Calculated properties

[r2SCAN] Pd₃Rb₂Se₄ in Fddd, #70: calculated minimum vertical band gap = 1.218 eV
[r²SCAN+SOC] ZrTa2 in Fmmm: calculated band gap Eg = 0.0 eV
[PBEsol] gamma-P3N5 in Imm2 (remark: doubtful): harmonic mean of the directional hole effective masses = 1.002 mₑ
[PET-MAD-S 1.6 (machine-learned potential)] As2S3, sheet, -1% uniaxial strain in its plane, at right angles to a shortest lattice vector (remark: doubtful: it relaxed to a cell whose proportions differ from the given one's by over 8%): total energy per atom referenced to zero strain = 0.164 meV per atom, in-plane uniaxial stress (+ tensile, − compressive) = -0.121 N/m